With G₀W₀@r2SCAN (with r2SCAN's spin-orbit coupling added), we obtain for rhombohedral Ba₂KNH₂ (space group R3̄m) a theoretical spin-orbit-corrected G0W0 minimum direct gap of 2.85 eV and a theoretical minimum direct gap minus fundamental gap from G0W0 with spin-orbit coupling of 0.05 eV.

Calculations on orthorhombic SnICl (space group Pmn2₁) with G₀W₀@r2SCAN (with r2SCAN's spin-orbit coupling added) yield a theoretical spin-orbit-corrected G0W0 minimum direct gap of 3.32 eV and a theoretical minimum direct gap minus fundamental gap from G0W0 with spin-orbit coupling of 0.00 eV.

Calculations on PbSnS2 (space group Pmc21) with G₀W₀@r2SCAN (with r2SCAN's spin-orbit coupling added) yield a theoretical spin-orbit-corrected G0W0 minimum direct gap of 1.34 eV and a theoretical minimum direct gap minus fundamental gap from G0W0 with spin-orbit coupling of 0.35 eV.

Calculations on BiO2 (space group C2/c) with G₀W₀@r2SCAN (with r2SCAN's spin-orbit coupling added) yield a theoretical spin-orbit-corrected G0W0 minimum direct gap of 2.58 eV and a theoretical minimum direct gap minus fundamental gap from G0W0 with spin-orbit coupling of 0.09 eV.

Calculations on KAu(SO4)2 (space group C2/c) with G₀W₀@r2SCAN (with r2SCAN's spin-orbit coupling added) yield a theoretical spin-orbit-corrected G0W0 minimum direct gap of 4.28 eV and a theoretical minimum direct gap minus fundamental gap from G0W0 with spin-orbit coupling of 0.09 eV.

Calculations on SrHg2O2 (space group C2/m) with G₀W₀@r2SCAN (with r2SCAN's spin-orbit coupling added) yield a theoretical spin-orbit-corrected G0W0 minimum direct gap of 3.02 eV and a theoretical minimum direct gap minus fundamental gap from G0W0 with spin-orbit coupling of 0.21 eV.

Calculations on orthorhombic AuCsTe (space group Pmma) with G₀W₀@r2SCAN (with r2SCAN's spin-orbit coupling added) yield a theoretical spin-orbit-corrected G0W0 minimum direct gap of 2.25 eV and a theoretical minimum direct gap minus fundamental gap from G0W0 with spin-orbit coupling of 0.00 eV.

Calculations on tetragonal InRbTe₂ (space group I4/mcm) with G₀W₀@r2SCAN (with r2SCAN's spin-orbit coupling added) yield a theoretical spin-orbit-corrected G0W0 minimum direct gap of 2.63 eV and a theoretical minimum direct gap minus fundamental gap from G0W0 with spin-orbit coupling of 0.53 eV.

Calculations on trigonal BiBaNaF₆ (space group P3) with G₀W₀@r2SCAN (with r2SCAN's spin-orbit coupling added) yield a theoretical spin-orbit-corrected G0W0 minimum direct gap of 7.69 eV and a theoretical minimum direct gap minus fundamental gap from G0W0 with spin-orbit coupling of 0.35 eV.

With G₀W₀@r2SCAN (with r2SCAN's spin-orbit coupling added), we obtain for rhombohedral AuNa₅Sb₂ (space group R3̄m) a theoretical spin-orbit-corrected G0W0 minimum direct gap of 1.68 eV and a theoretical minimum direct gap minus fundamental gap from G0W0 with spin-orbit coupling of 0.80 eV.

Calculations on tetragonal MgGeP₂ (space group P4̄m2) with G₀W₀@r2SCAN (with r2SCAN's spin-orbit coupling added) yield a theoretical spin-orbit-corrected G0W0 minimum direct gap of 1.27 eV and a theoretical minimum direct gap minus fundamental gap from G0W0 with spin-orbit coupling of 0.01 eV.

With G₀W₀@r2SCAN (with r2SCAN's spin-orbit coupling added), we obtain for LiGaCl4 (space group I-4) a theoretical spin-orbit-corrected G0W0 minimum direct gap of 8.02 eV and a theoretical minimum direct gap minus fundamental gap from G0W0 with spin-orbit coupling of 0.00 eV.

With G₀W₀@r2SCAN (with r2SCAN's spin-orbit coupling added), we obtain for hexagonal ScI₃ (space group P6₃/mmc) a theoretical spin-orbit-corrected G0W0 minimum direct gap of 3.39 eV and a theoretical minimum direct gap minus fundamental gap from G0W0 with spin-orbit coupling of 0.00 eV.

Calculations on cubic BiNaS₂ (space group Fd3̄m) with G₀W₀@r2SCAN (with r2SCAN's spin-orbit coupling added) yield a theoretical spin-orbit-corrected G0W0 minimum direct gap of 2.20 eV and a theoretical minimum direct gap minus fundamental gap from G0W0 with spin-orbit coupling of 0.29 eV.

Calculations on orthorhombic Tl₂AsF₅ (space group Fmm2) with G₀W₀@r2SCAN (with r2SCAN's spin-orbit coupling added) yield a theoretical spin-orbit-corrected G0W0 minimum direct gap of 5.75 eV and a theoretical minimum direct gap minus fundamental gap from G0W0 with spin-orbit coupling of 0.15 eV.

Calculations on orthorhombic WRa₂O₅ (space group Pna2₁) with G₀W₀@r2SCAN (with r2SCAN's spin-orbit coupling added) yield a theoretical spin-orbit-corrected G0W0 minimum direct gap of 4.89 eV and a theoretical minimum direct gap minus fundamental gap from G0W0 with spin-orbit coupling of 0.11 eV.

Calculations on monoclinic SbTeI (space group C2/m) with G₀W₀@r2SCAN (with r2SCAN's spin-orbit coupling added) yield a theoretical spin-orbit-corrected G0W0 minimum direct gap of 1.60 eV and a theoretical minimum direct gap minus fundamental gap from G0W0 with spin-orbit coupling of 0.32 eV.

With G₀W₀@r2SCAN (with r2SCAN's spin-orbit coupling added), we obtain for tetragonal In₂HgS₄ (space group I4̄) a theoretical spin-orbit-corrected G0W0 minimum direct gap of 2.35 eV and a theoretical minimum direct gap minus fundamental gap from G0W0 with spin-orbit coupling of 0.00 eV.

Calculations on tetragonal SnPbLi₂S₄ (space group I4̄2m) with G₀W₀@r2SCAN (with r2SCAN's spin-orbit coupling added) yield a theoretical spin-orbit-corrected G0W0 minimum direct gap of 2.58 eV and a theoretical minimum direct gap minus fundamental gap from G0W0 with spin-orbit coupling of 0.10 eV.

With G₀W₀@r2SCAN (with r2SCAN's spin-orbit coupling added), we obtain for orthorhombic BiRb₂H (space group Pnma) a theoretical spin-orbit-corrected G0W0 minimum direct gap of 1.39 eV and a theoretical minimum direct gap minus fundamental gap from G0W0 with spin-orbit coupling of 0.00 eV.

Calculations on orthorhombic Hg₂AuKH₂ (space group Immm) with G₀W₀@r2SCAN (with r2SCAN's spin-orbit coupling added) yield a theoretical spin-orbit-corrected G0W0 minimum direct gap of 1.87 eV and a theoretical minimum direct gap minus fundamental gap from G0W0 with spin-orbit coupling of 0.61 eV.

Calculations on orthorhombic K₂S₃ (space group Cmc2₁) with G₀W₀@r2SCAN yield a theoretical spin-orbit-corrected G0W0 minimum direct gap of 3.30 eV and a theoretical minimum direct gap minus fundamental gap from G0W0 with spin-orbit coupling of 0.06 eV.

With G₀W₀@r2SCAN (with r2SCAN's spin-orbit coupling added), we obtain for rhombohedral Mg₂P₂Se₆ (space group R3̄) a theoretical spin-orbit-corrected G0W0 minimum direct gap of 3.60 eV and a theoretical minimum direct gap minus fundamental gap from G0W0 with spin-orbit coupling of 0.00 eV.

With G₀W₀@r2SCAN (with r2SCAN's spin-orbit coupling added), we obtain for monoclinic NaSbS2 (space group C2/c) a theoretical spin-orbit-corrected G0W0 minimum direct gap of 1.90 eV and a theoretical minimum direct gap minus fundamental gap from G0W0 with spin-orbit coupling of 0.00 eV.